Simulation summary

According to HSE06//r²SCAN+rVV10, the removal of one surface atom as H2O(g) on initially uncovered monoclinic-phase HfO2 (-111) facet following adsorption of 3.1 HCl per square nanometre (A = 1.31 nm² per surface cell) (remark: not checked against measurements; a rebuilt layer, which a real surface needn't reach; an upper bound) has a minimum removal energy over the sites sampled, any ligands coming from the surface of 1.94 eV.
At the detailed balance with unit sticking on rev-vdW-DF2 level, chd adsorbed on Si-terminated C49-TiSi2(021) (axes a < c < b) (chd: 1,3-cyclohexadiene) (remark: this method missed its lab check on binding energies) shows a log10(kd/s⁻¹) for desorption at 200 °C of 3.9, a log10(kd/s⁻¹) for desorption at 300 °C of 6.3 and a log10(kd/s⁻¹) for desorption at 400 °C of 8.0.
According to optB88-vdW on rev-vdW-DF2 geometries, an ordered monolayer of the carboxylic acid C5H10O2 (R-COOH → RCOO* + ½ H2, R = butyl) on pristine (111) facet of Au (remark: this kind of calculation missed its lab check; without the herringbone reconstruction) has a SAM packing density with the lowest energy per adsorbate (3.92 vs 4.58 vs 5.49) of 5.49 molecules/nm².
At the r²SCAN with semicore states level, a Ga atom (bonded to 5 O at 1.84 to 2.15 Å) (the higher in coupling of 2 such) in amorphous InGaZnO4 quenched at 270 K/ps (defect-free, melt-quenched sample 3) (remark: such values missed their lab check; a learned potential made the glass; the sign means little, as η is near 1) shows a NQCC C_Q for Ga-71 of -9.7 MHz.
At the r²SCAN+rVV10 level, an individual copper atom adsorbed on TiN(111) with a full fluorine adlayer continuing the nitrogen sublattice (unreacted with the surface) (remark: this method missed its lab check; an idealized termination) shows an adatom binding energy Eb, free-atom reference (positive = bound) of 0.21 eV.
At the DFT (r2SCAN) level, the v_{Ag}–Co_{Ag} complex in Ag (most stable configuration on the diffusion path) (remark: a rival form or path lies close; the same calculation in PBEsol missed its lab check) shows a defect relaxation volume of -10.1 Å³.
At the LAK + Boltzmann transport with a constant mean free path level, B2 MgY (Pm-3m) (relaxed using the r2SCAN functional) (remark: the same calculation in r2SCAN missed its lab check; the mean Hall coefficient's sign depends on the scattering that is assumed) shows an ordinary Hall effect (OHE) coefficient at 295 K (weak field, negative for electrons) of 1.55 ×10⁻¹⁰ m³/C.
According to a mean-field microkinetic model on rev-vdW-DF2 (worse than guessing on published processes), thermal ALD of Rh on Rh(111) from Rh(Me-amd)(CO)2, then NH3, then H2 (doses: 10 Pa for 2 s then 100 Pa for 10 s then 100 Pa for 10 s, with 5 s purges, Me-amd: N,N'-dimethylacetamidinate) (remark: this model missed its lab check; the model has no sink for the precursor's carbon, so any that stays limits growth; unlimited, CVD-like growth from an endless supply of gas, with solid C favoured) has a net Rh loading per cycle at T = 400 °C of 28 atoms/nm².